DFT results

HfO2 in Pca21, Ti on Hf's site next to a vacancy of O, in its lowest form at each charge by r2SCAN (remark: the supercell may bias an open shell's anisotropy; not checked against measurements) => gradient of formation energy against tensile biaxial strain, (001) plane, charge -1, p-type limit (EF at VBM) 23 meV/%, rate of change of formation energy with axial tensile strain, stress applied along [100] only, charge -1, electron chemical potential at the valence band maximum 20 meV/%
beta-Si3N4 in P63/m, Re on Si's site, in its lowest form at each charge by HSE06 (remark: the supercell may bias an open shell's anisotropy; not checked against measurements) => gradient of formation energy against tensile biaxial strain, (001) plane, charge +1, p-type limit (EF at VBM) -131 meV/%, dE_f/dε for uniaxial stress ∥ [100] (ε > 0 in tension, q = +1, EF = E_VBM, min. over orientations) -103 meV/%, max. dE_f/dε over orientations (uniaxial stress ∥ [100], tensile ε > 0, q = +1, EF = E_VBM) 21 meV/%
ordered Hf₀.₅Zr₀.₅O₂ in #7, (F_O–N_O) defect complex, an ordered alloy, in its lowest form at each charge by DD-r2SCAN (remark: the supercell may bias an open shell's anisotropy; not checked against measurements) => gradient of formation energy against tensile biaxial strain, (001) plane, charge -1, p-type limit (EF at VBM) -52 meV/%, rate of change of formation energy with axial tensile strain, stress applied along [100] only, charge -1, electron chemical potential at the valence band maximum 30 meV/%
ZnGaInO₄ in #10, Li_Zn, with its cations ordered, in its lowest form at each charge by HSE06 (remark: the supercell may bias an open shell's anisotropy; not checked against measurements) => gradient of formation energy against tensile biaxial strain, (001) plane, charge +1, p-type limit (EF at VBM) 45 meV/%, rate of change of formation energy with axial tensile strain, stress applied along [100] only, charge +1, electron chemical potential at the valence band maximum 1 meV/%
MgO in #225, Li_Mg, in its lowest form at each charge by DD-r2SCAN (remark: the supercell may bias an open shell's anisotropy; not checked against measurements) => gradient of formation energy against tensile biaxial strain, (001) plane, charge +1, p-type limit (EF at VBM) -43 meV/%, dE_f/dε for uniaxial stress ∥ [110] (ε > 0 in tension, q = +1, EF = E_VBM, min. over orientations) -20 meV/%, max. dE_f/dε over orientations (uniaxial stress ∥ [110], tensile ε > 0, q = +1, EF = E_VBM) -20 meV/%
alpha-Al₂O₃, Cr_Al, in its lowest form at each charge by HSE06 (remark: the supercell may bias an open shell's anisotropy; not checked against measurements) => gradient of formation energy against tensile biaxial strain, (001) plane, charge +1, p-type limit (EF at VBM) 35 meV/%, rate of change of formation energy with axial tensile strain, stress applied along [100] only, charge +1, electron chemical potential at the valence band maximum 12 meV/%
tetragonal GeO₂, (As_Ge–V_Ge) defect complex, in its lowest form at each charge by HSE06 (remark: the supercell may bias an open shell's anisotropy; not checked against measurements) => gradient of formation energy against tensile biaxial strain, (001) plane, charge -2, p-type limit (EF at VBM) -162 meV/%, dE_f/dε for uniaxial stress ∥ [100] (ε > 0 in tension, q = -2, EF = E_VBM, min. over orientations) -56 meV/%, max. dE_f/dε over orientations (uniaxial stress ∥ [100], tensile ε > 0, q = -2, EF = E_VBM) -33 meV/%
quartz (SiO₂) in #154, (P_Si–Oᵢ) defect complex, in its lowest form at each charge by DD-r2SCAN (remark: the supercell may bias an open shell's anisotropy; not checked against measurements) => rate of change of formation energy with (001) in-plane biaxial tensile strain at charge 0 -11 meV/%, strain derivative of the defect formation energy for uniaxial stress along [100] (tensile strain positive), charge state 0, minimum over defect orientations -6 meV/%, highest slope of formation energy vs. tensile strain among defect orientations, uniaxial stress along [100], charge 0 -2 meV/%
β-Ga₂O₃ in #12, Ti_Ga, in its lowest form at each charge by r2SCAN (remark: the supercell may bias an open shell's anisotropy; not checked against measurements) => rate of change of formation energy with (001) in-plane biaxial tensile strain at charge 0 -68 meV/%, dE_f/dε (uniaxial stress ∥ [100], tensile ε > 0, q = 0) -5 meV/%
monoclinic ZrO2 in P21/c, C on O's site next to N on O's site, in its lowest form at each charge by HSE06 (remark: the supercell may bias an open shell's anisotropy; not checked against measurements) => gradient of formation energy against tensile biaxial strain, (001) plane, charge +2, p-type limit (EF at VBM) -28 meV/%, rate of change of formation energy with axial tensile strain, stress applied along [100] only, charge +2, electron chemical potential at the valence band maximum 4 meV/%
bixbyite In₂O₃ in #206, (Hᵢ–Oᵢ) defect complex, in its lowest form at each charge by r2SCAN (remark: the pair may not be bound; the supercell may bias an open shell's anisotropy; not checked against measurements) => min. slope of formation energy vs. (001) biaxial tensile strain across orientational variants of the defect, q = +2, EF = VBM -170 meV/%, (dE_f/dε_∥)_max over orientations, (001) biaxial strain, tension positive, q = +2, EF = E_VBM -122 meV/%, dE_f/dε for uniaxial stress ∥ [110] (ε > 0 in tension, q = +2, EF = E_VBM, min. over orientations) -91 meV/%, max. dE_f/dε over orientations (uniaxial stress ∥ [110], tensile ε > 0, q = +2, EF = E_VBM) -20 meV/%
sinoite (Si₂N₂O), V_O, in its lowest form at each charge by r2SCAN (remark: the supercell may bias an open shell's anisotropy; not checked against measurements) => gradient of formation energy against tensile biaxial strain, (001) plane, charge -1, p-type limit (EF at VBM) 140 meV/%, rate of change of formation energy with axial tensile strain, stress applied along [100] only, charge -1, electron chemical potential at the valence band maximum 122 meV/%
A-La₂O₃, N_O, in its lowest form at each charge by HSE06 (remark: the supercell may bias an open shell's anisotropy; not checked against measurements) => rate of change of formation energy with (001) in-plane biaxial tensile strain at charge 0 -31 meV/%, dE_f/dε (uniaxial stress ∥ [100], tensile ε > 0, q = 0) -5 meV/%